Simulation summary

compound	system	theory	remark	ΔE<sub>elec</sub> of reaction [eV]	free energy of reaction, ΔG<sub>r</sub>, at 200 °C and a partial pressure of 1 bar for each gas [eV]	free energy of reaction, ΔG<sub>r</sub>, at 300 °C and a partial pressure of 1 bar for each gas [eV]	free energy of reaction, ΔG<sub>r</sub>, at 400 °C and a partial pressure of 1 bar for each gas [eV]
reaction Ir(MeCp)(chd)(g) + 9/2 CH3CH(CH3)OH(g) → Ir(s) + 9/2 CH3C(CH3)O(g) + 6 C2H4(g)	chd: 1,3-cyclohexadiene	r2SCAN+rVV10//rev-vdW-DF2	this method missed its lab check, putting depositions too far uphill	4.35	-0.74	-1.67	-2.59
the reaction 4/3 AlH3(N(CH3)3)(g) + 2 MoOCl3(g) → Mo(s) + MoO2Cl2(g) + 4/3 AlCl3(g) + 4/3 N(CH3)3(g) + 2 H2(g)	-	r2SCAN+rVV10//rev-vdW-DF2	this method missed its lab check, putting depositions too far uphill	-3.50	-4.63	-4.85	-5.06
reaction Ru(PhEt)(chd)(g) + 8 NH3(g) → Ru(s) + C6H6(g) + 8 HCN(g) + 14 H2(g)	PhEt: ethylbenzene, chd: 1,3-cyclohexadiene	RPBE//rev-vdW-DF2	this method missed its lab check, putting depositions too far uphill	15.73	3.42	1.53	-0.39
reaction 1/2 [RhCl(CO)2]2(g) + 3/2 H2O2(g) → Rh(s) + 2 CO2(g) + HCl(g) + H2O(g)	-	r2SCAN+rVV10//rev-vdW-DF2	this method missed its lab check, putting depositions too far uphill	-5.19	-6.39	-6.62	-6.84